PBEsol predicts that tetragonal Ni₂AuCu (space group P4mm) has an average volume per atom of 12 Å^3/atom.
BEEF-vdW gives a neutral Ni-on-Cu antisite (next to 12 Cu) in NiCu3 (space group P4/mmm) (32-atom cell, Ni-rich) (remark: doubtful: it includes the strain energy of another functional's geometry) an energy of formation of 0.1 eV.
r2SCAN-L gives trigonal ScCo₂ZnGe₂ (space group P3̄m1) (remark: doubtful: it includes the strain energy of another functional's geometry) an E_form of -0.4 eV/atom.
HSE06 gives the (110) face of L21 NbCo₂Al (slab thickness = 8.3 Å) (remark: doubtful: it includes the strain energy of another functional's geometry) a surface energy of 2.8 J m-2.
rVV10 predicts that Ni2CuTe2S4 (space group Cm) has an E_form of -0.2 eV/atom.
HSE06 predicts that arsenic at the sulfur position (AsS) (site 2 of 2) in a sheet of Mo₃S₂Se₄ (As doping level: 16.7%) (remark: doubtful) has an EA of 5.2 eV.
LDA predicts that an isolated sheet of HfZrTaSe₆ has an electronic DOS in a window of about ±0.4 eV centered on the Fermi energy of 0.360 states/eV per atom.
r2SCAN predicts that an isolated sheet of ordered BiSbS₁.₅Se₁.₅ (remark: doubtful) has an EA of 4.4 eV.
PET-OMat-S (machine-learned potential) gives a neutral nitrogen-on-phosphorus antisite defect (NP) in tetragonal In₅NP₄ (space group I4̄) (30-atom supercell, elemental reference states) an energy of formation of 1.2 eV.
r2SCAN gives normal spinel nickel aluminum oxide a spin polarization around the Fermi energy of -100 % and a highest spin magnetic moment among all atomic sites of 1.642 μ_B.
HSE06 predicts that the (010) face of monoclinic ordered CdS₀.₄Se₀.₄Te₀.₂ (space group Cm) (slab thickness = 4.3 Å) has a surface energy of 0.2 J m-2.
MACE-MPA-0 (machine-learned potential) predicts that a neutral vacancy on the aluminum sublattice (VAl) (next to 3 As and 1 Sb) in triclinic ordered In₀.₂₅Al₀.₇₅As₀.₇₅Sb₀.₂₅ (space group P1) (32-atom supercell, elemental reference states) has an energy of formation of 2.2 eV.